Calculated properties

crystal	system	theory	remark	result
a free-standing (100) film of 6 cation layers cut from polar orthorhombic (Pca21) HfO2	polar axis c, 1×2 cell, bare, doped with 1 Ta for Hf and 1 N for O per 51 Å² cell, dopants in the middle layers	LDA on r2SCAN+rVV10 geometries	not checked against measurements; the doped film is only metastable	E_sol relative to monoclinic TaON (taken up) and monoclinic HfO2 (given off) 0.682 eV per Ta; absolute difference in vacuum-level step between the doped and undoped films 0.04 eV
unsupported (101) thin film of I41/amd anatase TiO2 with a thickness of 6 metal-atom layers	2×1 cell, bare, doped with 1 Ta for Ti and 1 N for O per 39 Å² cell, dopants in the second cation layer	r2SCAN+rVV10	not checked against measurements	solution energy (taking up monoclinic TaON and giving off rutile TiO2) 0.377 eV per Ta; doping-induced shift of the dopant-side vacuum level relative to the far-side vacuum level 0.30 eV